At the DFT-LDA level, a sheet of InGaS2 shows a lowest zone-centre optic mode frequency (negative when imaginary) of 54.39 1/cm.

According to PET-MAD-S 1.6 (machine-learned potential), Re2Ag (Cmmm) (remark: doubtful: it relaxed to a cell whose proportions differ from the given one's by over 8%; without LO-TO splitting) has a maximum zone-center phonon frequency (no LO-TO splitting) of 217 1/cm.

At the DFT-LDA level, ordered NaCl0.5Br0.5 (P4/mmm) shows a volume per atom of 21.4 Å3/atom.

At the GGA-PBE level, cubic perovskite MgSnO3 (remark: doubtful) shows a directionally averaged hole effective mass (harmonic mean) of 1.231 m_0.